HSE gives a cobalt-for-platinum substitution (Co_Pt) (12-fold site) in Ti5Pt3 (No. 115) (substitution level 1/12) a DOS within ~0.4 eV of EF of 0.503 states/eV per atom.

DFT-LDA gives V4AlGa5 (P1) a DOS within ~0.4 eV of EF of 0.530 states/eV per atom.

r2SCAN+rVV10 predicts that delta-WN (P-6m2) has a DOS within ~0.4 eV of EF of 0.499 states/eV per atom.

DFT-LDA gives an aluminum-for-germanium substitution (Al_Ge) (10-fold site) in HfTi3Ge2Si6 (No. 5) (substitution level 1/6) a DOS within ~0.4 eV of EF of 0.383 states/eV per atom.

r2SCAN+SOC predicts that a palladium-for-platinum substitution (Pd_Pt) (site 2 of 2) in MgScPt4Si2 (No. 38) (substitution level 1/12) has a DOS within ~0.4 eV of EF of 0.292 states/eV per atom.

r²SCAN gives HfAuAl (No. 194) a DOS within ~0.4 eV of EF of 0.584 states/eV per atom.

GGA-PBEsol predicts that a gold-for-germanium substitution (Au_Ge) in beta-molybdenum digermanide (substitution level 1/18) has a DOS within ~0.4 eV of EF of 0.380 states/eV per atom.

r²SCAN gives a neutral zinc-site vacancy (V_Zn) in ScZnIn2 (No. 63) (32-atom supercell) a DOS within ~0.4 eV of EF of 0.439 states/eV per atom.

HISS gives a neutral zirconium-site vacancy (V_Zr) in ZrAuInSn (No. 47) (32-atom supercell) a DOS within ~0.4 eV of EF of 0.320 states/eV per atom.

HSE03 predicts that neutral interstitial nitrogen (N_i) in Ca4MgSn3 (No. 15) (32-atom supercell) has a DOS within ~0.4 eV of EF of 0.509 states/eV per atom.

DFT-LDA predicts that Fe2NiZnN (No. 123) has a DOS within ~0.4 eV of EF of 0.733 states/eV per atom, a spin polarisation near the Fermi level of -39.67 % and a maximum atom-resolved spin moment of 2.228 μB.

r²SCAN gives a neutral hafnium-site vacancy (V_Hf) (site 1 of 2) in HfAs (No. 160) (28-atom supercell) a DOS within ~0.4 eV of EF of 0.376 states/eV per atom.

GGA-PBEsol predicts that TiNbCo4Al2 (No. 123) has a DOS within ~0.4 eV of EF of 0.600 states/eV per atom, a spin polarisation near the Fermi level of 31.07 %, a maximum atom-resolved spin moment of 0.778 μB, a MAE (positive for easy axis) of 0.005 meV/atom, a magnetocrystalline anisotropy energy density (positive for an easy axis) of 0.059 MJ/m³ and an orbital magnetic moment of the most magnetic element of 0.023 μB.

GGA-PBEsol predicts that LaPdIn4Ga2 (No. 123) has a DOS within ~0.4 eV of EF of 0.314 states/eV per atom.

PBEsol+SOC gives SrIrRhO6 (No. 149) a DOS within ~0.4 eV of EF of 0.678 states/eV per atom and a maximum atom-resolved spin moment of 0.040 μB.

HSE gives a cadmium-for-indium substitution (Cd_In) in Mg5ZnIn2 (No. 12) (substitution level 1/8) a DOS within ~0.4 eV of EF of 0.334 states/eV per atom.

r2SCAN+rVV10 gives PtNiCu2 (I4/mmm) a DOS within ~0.4 eV of EF of 1.221 states/eV per atom.

GGA-PBEsol predicts that Zr8NO2 (No. 164) has a DOS within ~0.4 eV of EF of 0.757 states/eV per atom, a G_Hill of 33.58 GPa, a Hill-averaged Young's modulus of 92.89 GPa, a c11 of 203.5 GPa, a c12 of 163.1 GPa and a c13 of 87.64 GPa.

r2SCAN+SOC gives a neutral molybdenum-site vacancy (V_Mo) (site 1 of 2) in Cr3WMo2C6 (No. 156) (48-atom supercell) a DOS within ~0.4 eV of EF of 0.315 states/eV per atom.

HSE gives a nickel-for-gallium substitution (Ni_Ga) in D019 Fe3Ga (substitution level 1/6) a DOS within ~0.4 eV of EF of 0.389 states/eV per atom, a spin polarisation near the Fermi level of -45.45 %, a net μ_spin per cell of 49.95 μB and a maximum atom-resolved spin moment of 2.943 μB.

GGA-PBEsol gives Re substituting for Pb in PbO2 (Pnma) (1 in 8) a DOS within ~0.4 eV of EF of 0.109 states/eV per atom.

r²SCAN gives Hf5SnSb2 (I4/mcm) a DOS within ~0.4 eV of EF of 0.653 states/eV per atom.

mBEEF predicts that a neutral native calcium interstitial (Ca_i) in CaScIn6 (No. 123) (32-atom supercell) has a DOS within ~0.4 eV of EF of 0.467 states/eV per atom.

GGA-PBEsol gives CoPt4Ni3Si4 (Pm) a DOS within ~0.4 eV of EF of 0.304 states/eV per atom.